Calculated properties

Task: estimate the HSE06 result for BaRuIrGe2 [F222].
Answer: average volume per atom 20.8 Å^3/atom

Task: estimate the PET-OMat-S+D3(BJ) (machine-learned potential) result for Sb2Se2Te [R-3m] (uniaxial ε_[11-20] = -3%, ε_⊥ = 0).
Answer: E(ε) − E(0) 6.132 meV atom⁻¹ and applied uniaxial stress (σ > 0 for tension) -2.319 GPa

Q: What does PBEsol give for HfAl3 [Pm-3m] (at 12 GPa) (remark: without LO-TO splitting)?
A: The maximum zone-center phonon frequency (no LO-TO splitting) is 372 1/cm.

Q: What does r2SCAN+D4 give for Lu3CuO6 [P-1]?
A: The E_form is -3.10 eV atom⁻¹.

Q: What does vdW-DF-cx give for ZnMg2 [I4/mcm]?
A: The average volume per atom is 19.3 Å^3/atom.

Q: What does LDA give for Ag2CdSiSe4 [I-42m]?
A: The lowest q = 0 optical phonon frequency ν_opt (minus sign if imaginary) is 11.86 1/cm.

Task: estimate the r2SCAN+rVV10 result for Ga3Al4P6As [R3m].
Answer: average volume per atom 20.6 Å^3/atom

Task: estimate the LDA result for CaAl2As2 [R-3m].
Answer: G_Hill 42.07 GPa, Young's modulus (Voigt–Reuss–Hill average) 104.1 GPa, C11 133.5 GPa, C12 32.01 GPa, C13 37.34 GPa and C33 113.6 GPa